DFT results

Task: estimate the RPBE result for B diffusion along the symmetric tilt grain boundary of hcp Ru with boundary plane (11-21) and tilt axis [1-100] (remark: the same calculation in r2SCAN missed its lab check).
Answer: relative energy of substitutional B, referenced to the most stable B state there 0.38 eV and energy difference between interstitial B and the most stable state of B there 0.00 eV